Mo(110), with half a layer of O in threefold hollows (2×1), one impact of a neutral 50 eV Ar atom, incident at 75° from the normal, on a line that passes 1.74 Å from O 1.1 Å above the top and 1.92 Å from O 1.1 Å above the top, slab at 0 K, depths below the host's highest atom, negative above it; r2SCAN molecular dynamics (remark: one trajectory, not a mean); kinetic energy of the projectile (at 26 fs) 49.87 eV; kinetic energy of the projectile (at 30.2 fs) 49.80 eV; kinetic energy of the projectile (at 55.9 fs) 46.62 eV; kinetic energy of the projectile (at 75.1 fs) 38.71 eV; kinetic energy of the projectile (at 97 fs) 38.73 eV; kinetic energy of the projectile (at 125.5 fs) 38.75 eV
single WSe2 sheet, one impact of a neutral 35 eV Ar atom, perpendicular impact aimed 0.51 Å off the topmost Se and 1.48 Å off W 1.7 Å under the top, slab held at 0 K, depths counted downward from the highest host atom, negative above it; r2SCAN molecular dynamics (remark: one trajectory, not a mean); kinetic energy of the projectile (at 45.1 fs) 7.34 eV; kinetic energy of the projectile (at 55.9 fs) 8.06 eV; kinetic energy of the projectile (at 66.1 fs) 9.04 eV; kinetic energy of the projectile (at 75.8 fs) 9.31 eV; kinetic energy of the projectile (at 85.5 fs) 9.34 eV
reconstructed F-terminated a-Al2O3 surface, one impact of a neutral 25 eV H atom, normal impact, in-plane distance from the aim point 1.32 Å for F (height 0.7 Å) and 1.45 Å for Al (depth 0.5 Å), sample at 0 K, depths referenced to the topmost host atom, negative outward; r2SCAN molecular dynamics (remark: one trajectory, not a mean; a learned potential made the glass); kinetic energy of the projectile (at 5.7 fs) 21.08 eV; kinetic energy of the projectile (at 6.5 fs) 11.97 eV; kinetic energy of the projectile (at 10.3 fs) 18.32 eV; kinetic energy of the projectile (at 13.4 fs) 21.06 eV; kinetic energy of the projectile (at 16.4 fs) 21.34 eV; kinetic energy of the projectile (at 20.3 fs) 21.81 eV
fluorinated monoclinic HfO2(-111), with 18.3 F per nm², one impact of a neutral 25 eV Ne atom, incident along the normal, aimed at a point 0.1 Å from the highest Hf atom, on a line that passes 0.54 Å from F 1.8 Å above the top and 0.10 Å from Hf at the top, slab at 0 K, depths below the host's highest atom, negative above it; r2SCAN molecular dynamics (remark: one trajectory, not a mean); kinetic energy of the projectile (at 33.5 fs) 5.54 eV; kinetic energy of the projectile (at 43 fs) 4.33 eV; kinetic energy of the projectile (at 62.9 fs) 4.49 eV; kinetic energy of the projectile (at 92.2 fs) 4.54 eV; kinetic energy of the projectile (at 121.9 fs) 4.54 eV; kinetic energy of the projectile (at 141.5 fs) 4.60 eV